[r²SCAN+rVV10] NaBiS2 (P2/c), neutral Bi vacancy, Bi-rich: defect formation energy = 3.49 eV
[r²SCAN+rVV10] K3SbO3(201) (P213, No. 198): surface formation energy = 0.48 J m-2
[r²SCAN] Hf9Ta7N24 (C2), (111) surface: surface formation energy = 1.43 J m-2
[r²SCAN] NbCu3Po4 (P-43m, No. 215): clamped-ion permittivity ε_∞ computed with the r2SCAN functional = 10.53
[r²SCAN] Na11Zr24N36 (Pmmm, No. 47): theoretical E_g = 0.00 eV
[PBEsol] Ba9Pd6O2(10-11) (R-3, No. 148): workfunction = 2.38 eV
[r²SCAN] Ti2Cr2AlC3 (P63/mmc, No. 194): G = 142 GPa, elastic modulus (E) = 339 GPa
[r²SCAN] Ti4Ir2N3 (P-3m1, No. 164): density ρ = 10.08 g/cm3, E_compound − E_competing phases = 125 meV atom⁻¹, E_coh per atom = 6.72 eV per atom, D(E_F) = 0.41 per eV per atom